When the (110) surface of Pb2Sn4S3Se3 (P2/m) (7.2 Å film) is calculated with DFT-HSE06, the calculated band gap is 0.93 eV.
We ran r2SCAN-L on InAlSe2 (R3m) and found that its calculated band gap is 0.00 eV.
We ran DFT-HSE06 on the (110) surface of KF (Pm-3m) (13.5 Å film) and found that its calculated band gap is 6.27 eV. Experiment gives bulk KF (rock salt, Fm-3m) a band gap of 10.8 eV (mostly low-temperature values).
When Pd5CuIn4 (P4/mmm) is calculated with DFT-r2SCAN, the calculated band gap is 0.00 eV.
We ran DFT-HSE06 on Co2Ru4Ni6Cu3 (C2/m) and found that its calculated band gap is 0.00 eV.
When Ca4As2BrI (R-3m) is calculated with DFT-r2SCAN, the calculated band gap is 1.84 eV.
We ran DFT-HSE06 on the (100) surface of PtNi3 (I4/mmm) (7.2 Å film) and found that its calculated band gap is 0.00 eV.
We ran WC on MnRu2As (Fm-3m) and found that its calculated band gap is 0.00 eV.
We ran optB86b-vdW on the (100) surface of CaTi2WO8 (C2/m) (10.5 Å film) and found that its calculated band gap is 1.86 eV.
When the (100) surface of WCrB (Immm) (4.6 Å film) is calculated with HISS, the calculated band gap is 0.00 eV.
When Rb2CdZn2S4(010) (C2/m) (7.7 Å film) is calculated with r2SCAN+D4, the calculated band gap is 2.06 eV.
We ran HSE06+D3 on a sheet of In2SeS (P63mc) (4 layers) and found that its calculated band gap is 1.75 eV.
We ran DFT-HSE06 on V5Ni(010) (Cmmm) (18.1 Å film) and found that its calculated band gap is 0.00 eV.
We ran DFT-HSE06 on the (100) surface of FeCo3 (I4/mmm) (5.2 Å film) and found that its calculated band gap is 0.00 eV.
When CdHgZn2Te4(010) (Cm) (11.1 Å film) is calculated with DFT-HSE06, the calculated band gap is 2.02 eV.
We ran r2SCAN+rVV10 on Cs2SrPb2Se4 (C2/m) and found that its calculated band gap is 1.39 eV.